hydroxylated (001) surface of anatase TiO2 with 4.7 terminal OH groups per nm², C atom (bonded to 2 H, C and S) of intact adsorbed EtSH, surface concentration Γ = 0.78 nm⁻² by PBEsol ΔSCF on r2SCAN+rVV10 geometries (remark: its lab check passed, but had no case like this; the real surface's full reconstruction is left out) => C 1s BE (vs. E_vac of the adsorbate-free surface, one-point calibration to experiment) 290.85 eV
rutile magnesium difluoride [P4_2/mnm], F-site C (C_F), Δμ_i = 0 for all elements, relative to the elemental phases by r2SCAN with HSE06 band edges (remark: not checked against measurements) => formation energy for E_F in the middle of the band gap 11.39 eV, lowest-formation-energy charge state at midgap 0.00 e
cyclo[C(CH2CH3)(SiI3)CHCHCHCH](ads) → cyclo[C(CH2CH3)(SiI2)CHCHCHCH](ads) + I(ads) on the mixed Ru/Si-terminated (110) surface of CsCl-structured RuSi by rev-vdW-DF2 (remark: not checked against measurements) => reaction energy E_rxn, non-interacting separate adsorbates -2.10 eV
Ga2O3 in the amorphous state, O atom (neighbours Ga at 1.88 Å (which has 5 O), Ga at 1.89 Å (5 O), Ga at 1.91 Å (5 O)), defect-free quenched configuration #4, spectral broadening 1 eV, measured ZnO peak used as the energy calibration standard by r2SCAN with a full core hole (remark: not checked against measurements; a learned potential made the glass) => absolute height of the 1st of 2 peaks in the oxygen K-edge absorption spectrum 1.20 Mb, O K-edge XAS peak cross-section (peak 2 of 2) 1.08 Mb
the gas-phase reaction CH3NC(CH3)NCH2 → CH3NCCH2 + CH2NH by optB88-vdW//PBE0-D3(BJ) (remark: the same calculation in ωB97M-V missed its lab check on main-group barriers) => single-step activation enthalpy at 298 K 260.9 kJ mol⁻¹
InGaZnO4 [P2/m], P on O's site, with its cations ordered, on the O site with 3 In + 1 Zn neighbours at a mean 2.12 Å, net spin 0 μB at charge +7 and 1 μB at charge +6, in a metastable form at charge +7 by hybrid DFT (HSE06) (remark: it has rearranged away from the named sites; one charge is never the lowest (negative U); an unsure charge correction; one vibration describes it poorly; such values missed their lab check) => S (q = +7, from the q = +6 geometry) 110, effective phonon energy at charge +7, +7/+6 configuration coordinate 11 meV, effective phonon energy at charge +6, +7/+6 configuration coordinate 15 meV
platinum [Fm-3m], freestanding NW (wire axis ∥ [100], D = 1.01 nm), 21 atoms/cell, 300 K, I ∥ wire axis by DFT-PBEsol (remark: not checked against measurements) => ballistic conductance 12.6 G₀, ballistic conductance per unit cross-sectional area 1.21 ×10¹⁵ S/m², ballistic conductance per unit area normalised by its bulk value 0.555, (σ/τ)/(σ/τ)_bulk at equal constant τ 0.303
aqueous GeCl2(OH)-OGeH3 + HF + H3O⁺ reaction (Ge–O cleavage, GeO2 cluster model), microsolvated by 3 additional H2O, c(preassociated etchant) = 1 mol/L, associative path by LC-ωPBE-D3(BJ)/SMD//B3LYP-D4 (remark: this method missed its lab check; the change with temperature is unreliable) => log₁₀(k_TST/s⁻¹) per bond (80 °C, [preassociated etchant] = 1 M) 4.2
V_O near the a-Al2O3/β-Ga2O3(-201) interface, 3.1 Å into the amorphous Al2O3 from interface 1, total charge +1, reaction: H in the O vacancy → the vacancy + H on a nearby anion by r2SCAN + transition-state theory with a kT/h prefactor (remark: one path at one site in one model; the reactants have a lower arrangement; not checked against measurements) => log10 of the ZPE-corrected forward rate constant in s⁻¹ at 125 °C -26.1, log10 of the ZPE-corrected forward rate constant in s⁻¹ at 400 °C -9.9
rutile germanium(IV) oxide [P4_2/mnm], O-site N (N_O), charge +2, spin 1/2, about C1 symmetry, nucleus: Ge with 5 O at 1.83 to 1.91 Å and 1 N at 2.04 Å, 2.04 Å from the atom with the most spin by PBEsol on HSE06 geometries (remark: this charge is never the stable one) => ⁷³Ge quadrupolar coupling constant 12.9 MHz, Voronoi spin population of the atom -0.003 electrons
reaction Me-amd* → CH3NC(CH3)NCH2* + H* on Rh(111), Me-amd: N,N'-dimethylacetamidinate by harmonic transition-state theory on optB88-vdW//rev-vdW-DF2 (remark: the same calculation in rev-vdW-DF2 missed its lab check on barriers) => log10 of the rate constant of the forward reaction in s⁻¹ at 200 °C 8.2, log10 of the rate constant of the forward reaction in s⁻¹ at 300 °C 9.0, log10 of the rate constant of the forward reaction in s⁻¹ at 400 °C 9.6, log10 of the backward rate constant in site⁻¹ s⁻¹ at 300 °C and unit coverages 5.8
aluminium arsenide, Al-site Mo (Mo_Al), within the relaxation time approximation at 300 K, 1 × 10^20 defects per cm^3, each with charge +1 and 2 unpaired electrons, no scattering by free carriers by r2SCAN + T-matrix and Boltzmann transport (remark: this method missed its lab check on dopants that give free carriers; the defect's scattering is probably a little low; leaves out scattering by the defect's spin or reorientation) => frequency below which phonons carry 50% of the heat 1.7 THz, mean free path below which phonons carry 50% of the heat 230 nm